{"formula": "Mg2HgCdS4", "sg": "I-42m", "case": "mobile holes (h⁺)", "xc": "r2SCAN + spin-orbit coupling", "Seebeck coefficient at 900 K (doping 1e+18 per cm³) [μV/K]": 772, "Seebeck coefficient at 900 K (doping 1e+19 per cm³) [μV/K]": 574, "Seebeck coefficient at 900 K (doping 1e+20 per cm³) [μV/K]": 377, "Seebeck coefficient at 900 K (doping 1e+21 per cm³) [μV/K]": 193}